Simulation summary

cubic ZnSr2SeO6 (#225) by BEEF-vdW => bulk elastic modulus 121 GPa
monoclinic Al2In3P3Sb2 (#8) by PET-MAD-S 1.6 (machine-learned potential) => bulk elastic modulus 59 GPa
In2GaPAs2 (Pm) by PET-OMat-S (machine-learned potential) => bulk elastic modulus 54 GPa
tetragonal CoYSb2 (#129) by MACE-MPA-0 (machine-learned potential) => bulk elastic modulus 77 GPa
tetragonal Ni4Co3 (#139) by DFT-PBEsol => bulk elastic modulus 237 GPa
orthorhombic RuCo2Nb3Si3 (#38) by MACE-MPA-0 (machine-learned potential) => bulk elastic modulus 212 GPa
Cr3Pd (Pm-3n) by DFT-r2SCAN => bulk elastic modulus 257 GPa
trigonal Mg2SrF6 (#162) by PET-MAD-S 1.6+D3(BJ) (machine-learned potential) => bulk elastic modulus 78 GPa